Simulation summary

Na1 O4 V1 Y1 in P4/nmm, no. 129 / r2SCAN+U / max. atomic moment: 0.70 μB / saturation magnetisation μ_0M_s: 0.00 T / energetic preference for ferromagnetism over the lowest-lying alternative ordering: -36 meV per magnetic atom
Fe6 Sc2 Zr1 in I4_1/amd, no. 141 / DFT-r2SCAN / max. atomic moment: 2.50 μB / saturation magnetisation μ_0M_s: 0.91 T / modulus of the electron spin polarization P(E_F): 34 %
K2SO4 in P-3m1 / DFT-r2SCAN / density: 2.59 g/cm³ / E_compound − E_competing phases: 27 meV per atom / energy of cohesion: 4.31 eV per atom [experiment: K2SO4 (Pnma): density = 2.657 g/cm³ (303 K)]
BiCdO2I in Amm2 / r2SCAN+rVV10 / density: 7.43 g/cm³ / E_compound − E_competing phases: 10 meV per atom / energy of cohesion: 3.39 eV per atom